Au₂Al intermetallic (#225), (110) surface plane, film thickness 4.2 Å
functional: PBEsol
density of states within about 0.2 eV of the Fermi energy: 0.334 states/eV per atom

Ru₂CaGeAs (#107), (100) surface plane, film thickness 4.2 Å
functional: PBEsol
density of states within about 0.2 eV of the Fermi energy: 1.022 states/eV per atom